Calculated properties

Crystal, Space group, Theory, Interband ε2 (3 eV), Interband ε2 (5 eV)
tetragonal YCu₈Al₄, I4/mmm, r²SCAN, 13, 7.1